Simulation summary

Compound & Symmetry & System & Method & Remark & Result \\
\hline
4H-SiC & P6$_3$mc & Mg replacing Si paired with Mg replacing Si, on the hexagonal site of Si and the quasi-cubic site of Si, net spin 2 μB at charge 0 and 3 μB at charge -1, in a metastable form at charge -1 & DFT-r2SCAN & the spin is unsure; may be a broken-symmetry spin state; such values missed their lab check & lattice relaxation energy in charge state 0, starting from the relaxed structure of charge state -1 0.21 eV; HR factor, q = 0, starting at the q = -1 geometry 3.0; energy of the effective phonon mode at charge 0, 1D configuration coordinate for the 0/-1 transition 52 meV; lattice relaxation energy in charge state -1, starting from the relaxed structure of charge state 0 0.21 eV; HR factor, q = -1, starting at the q = 0 geometry 3.3; energy of the effective phonon mode at charge -1, 1D configuration coordinate for the 0/-1 transition 49 meV \\
rocksalt MgO & - & Mg vacancy paired with Al replacing Mg, charge +1, spin 1, about C2v symmetry, nucleus: Mg with 6 O at 2.04 to 2.15 Å, 2.15 Å from the atom with the most spin, mean of 4 alike & PBEsol on HSE06 geometries & the isotropic part lacks core polarization & isotropic hyperfine constant a(²⁵Mg) 1.11 MHz; axial component b of the ²⁵Mg hyperfine tensor (A$_∥$ = A$_{iso}$ + 2b) -0.04 MHz \\